{"compound": "TlGeSbBr6", "space_group": "P312", "method": "vdW-DF2", "remark": "doubtful: it relaxed to a cell whose proportions differ from the given one's by over 8%", "calculated smallest direct gap [eV]": 2.046}
{"compound": "Pb₄SSe₂Te", "space_group": "P4/mmm", "method": "PBEsol", "calculated smallest direct gap [eV]": 0.164}